Hf$_{4}$CS in P6$_{3}$/mmc | DFT-r2SCAN | heat of formation: -0.91 eV per atom
CuAlTe$_{2}$ (copper aluminum ditelluride) in Cmmm | DFT-r2SCAN | V/N: 28.9 A^3/atom
AlGa$_{2}$InSb$_{4}$ (ε = +2%) | golden rule with model ε(q) on k·p from HSE with spin-orbit coupling, exact exchange interpolated by composition | log10 of the direct hole-hole-electron Auger recombination coefficient: -28.33 cm⁶/s
AuInCl$_{6}$ in C2, without spin polarization | r2SCAN+rVV10 | heat of formation: -0.92 eV per atom
TiCoGa$_{5}$ in P4/mmm | BEEF-vdW | heat of formation: -0.28 eV per atom
Al$_{2}$(SeO$_{3}$)$_{3}$ (aluminum selenite) in P6$_{3}$/m | DFT-HSE06 | calculated direct gap E$_{g}$^dir: 6.41 eV
CrOCl in Pmmn | r2SCAN+rVV10 (remark: the magnetic order is undecided) | maximum local magnetic moment: 2.44 Bohr magnetons | saturation magnetisation μ_0M_s: 0.74 T | energy of the lowest non-ferromagnetic order relative to the ferromagnetic state: 0.1 meV per magnetic atom
Th$_{3}$Cu$_{4}$Ge$_{4}$ in Immm | DFT-r2SCAN | mass per unit volume: 9.82 g cm⁻³ | energy above the convex hull of competing phases: 68 meV/atom | cohesive energy per atom: 5.01 eV per atom | electronic DOS g(E$_{F}$): 0.37 per eV per atom